Computed values

Crystal, Space group, Functional, Wavelength (dip in reflectance) [nm], Reflectance (dip in reflectance) [%]
HfSbTe, Immm, r2SCAN+rVV10, 460, 41
Mg2Ir, Cmcm, DFT (r2SCAN), 420, 45
AgZnGa4, P2/c, DFT (r2SCAN), 620, 79
Sr2PdGa5, Cmcm, DFT (r2SCAN), 390, 53